Calculated properties

Compound	Case	Functional	Remark	Result
gas-phase reaction Ru(dmpd)2 + Si(OH)4 → Ru(OSi(OH)3)(dmpd) + Hdmpd	second reactant: a molecular model of a silanol, in a model with no Si-H; surface modeled: silica; Hdmpd: 2,4-dimethyl-1,3-pentadiene, dmpd: 2,4-dimethylpentadienyl	ωB97X-D3(BJ)	-	activation entropy at 298 K and 1 bar (from separated reactants, singlet path) -181.0 J/(mol K); zero-point contribution to the activation enthalpy (from separated reactants, singlet path) -8.6 kJ/mol
the gas-phase reaction Si(OCH3)3(CH2CH2CH3) + Si(O)(OSiH3)3 → Si(OCH3)3(CH2CH2CH2) + Si(OH)(OSiH3)3	second reactant: a molecular model of a non-bridging oxygen, which is an Si-O radical; surface modeled: silica	ωB97X-D3(BJ)	-	activation entropy at 298 K and 1 bar (from separated reactants, doublet path) -225.7 J/(mol K); zero-point contribution to the activation enthalpy (from separated reactants, doublet path) -1.6 kJ/mol
reaction of TiF4 with HI to form TiF3I and HF in the gas phase	-	ωB97X-D3(BJ)	-	activation entropy at 298 K and 1 bar (from separated reactants, singlet path) -129.5 J/(mol K); zero-point contribution to the activation enthalpy (from separated reactants, singlet path) -0.1 kJ/mol
abstraction SiHCl3(g) + CF3(g) → SiCl3(g) + CHF3(g)	-	ωB97X-D3(BJ)	-	activation entropy at 298 K and 1 bar (from separated reactants, doublet path) -137.6 J/(mol K); zero-point contribution to the activation enthalpy (from separated reactants, doublet path) -7.7 kJ/mol
the gas-phase reaction MoOCl4 + Si(OH)(CH3)(OSiH3)2 → Mo(OSi(CH3)(OSiH3)2)(OH)Cl4	second reactant: a molecular model of a silanol beside a methyl; surface modeled: a low-k organosilicate	ωB97X-D3(BJ) (ωB97X-V for some structures)	-	activation entropy at 298 K and 1 bar (from separated reactants, singlet path) -206.8 J/(mol K); zero-point contribution to the activation enthalpy (from separated reactants, singlet path) -5.1 kJ/mol
gas-phase oxidative addition IrCp(CO) + HCl → IrHCpCl(CO)	-	ωB97X-D3(BJ)	-	activation entropy at 298 K and 1 bar (from separated reactants, triplet path) -140.5 J/(mol K); zero-point contribution to the activation enthalpy (from separated reactants, triplet path) 1.6 kJ/mol
the gas-phase insertion VOCl3 + SiH2 → VO(SiH2Cl)Cl2	-	ωB97X-D3(BJ)	-	activation entropy at 298 K and 1 bar (from separated reactants, singlet path) -140.8 J/(mol K); zero-point contribution to the activation enthalpy (from separated reactants, singlet path) 8.4 kJ/mol
vapor-phase reaction between the acetylacetonato complex Rh(acac) and H2O yielding RhH(acac)(OH)	acac: acetylacetonate	ωB97X-D3(BJ)	a ground state's spin is unsure	activation entropy at 298 K and 1 bar (from separated reactants, singlet path) -162.6 J/(mol K); zero-point contribution to the activation enthalpy (from separated reactants, singlet path) 0.9 kJ/mol
vapor-phase reaction between Ni(dmap)2 and a free H atom that yields Ni(CH3N(CH2)CH2CH(CH3)O)(dmap) and H2	dmap: 1-dimethylamino-2-propoxide	ωB97X-D3(BJ)	spin-contaminated	activation entropy at 298 K and 1 bar (from separated reactants, doublet path) -91.4 J/(mol K); zero-point contribution to the activation enthalpy (from separated reactants, doublet path) -6.2 kJ/mol
gas-phase reaction Si(CH3)3(OCH3) + cyclo[OSiH2OSiH2] → Si(CH3)3(OSiH2OSiH2OCH3)	second reactant: a molecular model of a siloxane ring of two Si; surface modeled: silica	ωB97X-D3(BJ)	-	activation entropy at 298 K and 1 bar (from separated reactants, singlet path) -198.8 J/(mol K); zero-point contribution to the activation enthalpy (from separated reactants, singlet path) 10.8 kJ/mol
gas-phase reaction WF6 + Si(CH3)(OSiH3)3 → W(CH3)F5 + SiF(OSiH3)3	second reactant: a molecular model of a methyl; surface modeled: a low-k organosilicate	ωB97X-D3(BJ)	-	activation entropy at 298 K and 1 bar (from separated reactants, singlet path) -203.0 J/(mol K); zero-point contribution to the activation enthalpy (from separated reactants, singlet path) 6.6 kJ/mol
reaction of Pt(CH2CHCH2)2 with N2H4 to form Pt(CH2CHCH2)(NH2NH) and CH3CHCH2 in the gas phase	-	ωB97X-D3(BJ)	-	activation entropy at 298 K and 1 bar (from separated reactants, singlet path) -158.6 J/(mol K); zero-point contribution to the activation enthalpy (from separated reactants, singlet path) -6.9 kJ/mol
the gas-phase ligand exchange NbBr5 + SiH2Cl2 → NbBr4Cl + SiH2BrCl	-	ωB97X-D3(BJ)	-	activation entropy at 298 K and 1 bar (from separated reactants, singlet path) -178.3 J/(mol K); zero-point contribution to the activation enthalpy (from separated reactants, singlet path) 2.9 kJ/mol
gas-phase silyl group transfer between CuCl and SiH2Cl2 producing Cu(SiHCl2) and HCl	-	ωB97X-D3(BJ)	-	activation entropy at 298 K and 1 bar (from separated reactants, singlet path) -124.9 J/(mol K); zero-point contribution to the activation enthalpy (from separated reactants, singlet path) -6.4 kJ/mol
gas-phase reaction MoCl5 + Si(OOH)(OSiH3)3 → Mo(OOSi(OSiH3)3)Cl4 + HCl	second reactant: a molecular model of a hydroperoxide; surface modeled: silica	ωB97X-D3(BJ)	another of the model's groups binds in the highest saddle, which may lie too low	activation entropy at 298 K and 1 bar (from separated reactants, doublet path) -223.4 J/(mol K); zero-point contribution to the activation enthalpy (from separated reactants, doublet path) -8.3 kJ/mol
the gas-phase oxidative addition IrH(CO)3 + H2O → IrH2(OH)(CO)3	-	ωB97X-D3(BJ)	-	activation entropy at 298 K and 1 bar (from separated reactants, singlet path) -145.2 J/(mol K); zero-point contribution to the activation enthalpy (from separated reactants, singlet path) -0.9 kJ/mol
gas-phase silyl group transfer between CuCl and SiH4 producing Cu(SiH3) and HCl	-	ωB97X-D3(BJ)	-	activation entropy at 298 K and 1 bar (from separated reactants, singlet path) -109.0 J/(mol K); zero-point contribution to the activation enthalpy (from separated reactants, singlet path) -5.2 kJ/mol